According to PBE, TeMoO6 (Cmmm) (remark: doubtful) has a mh* (harmonic average over directions) of 1.778 m₀.
At the r²SCAN level, a free-standing 2D crystal of MgBr2 shows a mh* (harmonic average over directions) of 1.373 m₀.
At the rev-vdW-DF2 level, α-SnSe (Pnma) (+1.5% uniaxial strain along [010]) (remark: doubtful) shows a mh* (harmonic average over directions) of 0.260 m₀. When unstrained SnSe (orthorhombic, Pnma) is measured, the hole mass is 0.15 m_e (density-of-states).
At the LDA level, Sn2GeSiO8 (Cmmm) (-3% uniaxial strain along [010]) shows a mh* (harmonic average over directions) of 1.327 m₀.
According to PBEsol, Ba2TiSnO6 (P4/mmm) (+4.5% uniaxial strain along [110]) has a mh* (harmonic average over directions) of 1.119 m₀, a strain energy of 19.84 meV/atom and a σ_uniaxial (tensile > 0) of 10.69 GPa.
At the SCAN level, ScGaAl2N4 (P4/mmm) shows a mh* (harmonic average over directions) of 0.354 m₀.
At the PW91 level, KInTi2O6 (I-42m) (at 4 GPa) shows a mh* (harmonic average over directions) of 1.299 m₀.
According to r²SCAN, GaAlBN3 (P3m1) has a mh* (harmonic average over directions) of 0.636 m₀.
According to PBEsol, MgZn3O4 (Pmm2) (-1.6% uniaxial strain along [100]) (remark: doubtful) has a mh* (harmonic average over directions) of 0.596 m₀.
At the PBEsol level, NaCrO2 (C2/m) (+3% uniaxial strain along [001], other dimensions held) shows a mh* (harmonic average over directions) of 2.394 m₀, a largest local magnetic moment (spin contribution) of 2.693 μB, a strain energy of 5.534 meV/atom and a σ_uniaxial (tensile > 0) of 6.116 GPa.
According to PBE, a free-standing 2D crystal of WMo3O12 (-2% biaxial strain in its plane) has a mh* (harmonic average over directions) of 1.221 m₀, a strain energy of 7.225 meV/atom and a mean in-plane stress (σxx + σyy)/2 (negative in compression) of -3.542 N/m.
According to LDA, Li2NbTaO6 (R3) (remark: doubtful) has a mh* (harmonic average over directions) of 1.691 m₀.